1. rhombohedral hafnium aluminum carbide Hf<sub>3</sub>Al<sub>3</sub>C<sub>5</sub> (space group R3m), spin-orbit: if heavy: the Boltzmann equation for a metal (on r²SCAN's electron-phonon coupling, with PBEsol's spin-orbit correction) r2SCAN electron-phonon resistivity at 300 K, SOC-corrected where applicable 21.94 uOhm cm, electron-phonon resistivity at 300 K along the direction of highest conductivity 15.05 uOhm cm, resistivity anisotropy ρ<sub>max</sub>/ρ<sub>min</sub> 17.27, electron λ<sub>mfp</sub> (300 K, r2SCAN, any SOC correction applied) 15.4 nm, r2SCAN Drude scattering time τ of electrons at 300 K, including any SOC correction 18.0 fs, ρ(300 K) for 8 nm × 8 nm wire (r2SCAN, SOC-corrected where applicable) 34.1 uOhm cm
2. cubic lutetium hafnium nitride Lu<sub>3</sub>HfN<sub>4</sub> (space group Pm-3m), spin-orbit: if heavy: the Boltzmann equation for a metal (on r²SCAN's electron-phonon coupling, with PBEsol's spin-orbit correction) r2SCAN electron-phonon resistivity at 300 K, SOC-corrected where applicable 18.55 uOhm cm, r2SCAN electron-phonon resistivity at 300 K in the lowest-resistivity direction, including any SOC correction 18.55 uOhm cm, ratio of worst-direction to best-direction resistivity in r2SCAN, after any SOC correction 1.00, electron λ<sub>mfp</sub> (300 K, r2SCAN, any SOC correction applied) 10.8 nm, r2SCAN Drude scattering time τ of electrons at 300 K, including any SOC correction 10.7 fs, ρ(300 K) for 8 nm × 8 nm wire (r2SCAN, SOC-corrected where applicable) 32.9 uOhm cm